Simulation summary

1. rhombohedral Li2BeF4 (R-3, #148): DFT-r2SCAN net spin moment 0.00 μB per atom
2. trigonal LiSr2NCl2 (P-3m1, #164): DFT-r2SCAN net spin moment 0.00 μB per atom
3. monoclinic TaMoS4 (Cm, #8): DFT-r2SCAN net spin moment 0.00 μB per atom
4. orthorhombic TlCuZrSe3 (Cmcm, #63): r²SCAN+rVV10 net spin moment 0.00 μB per atom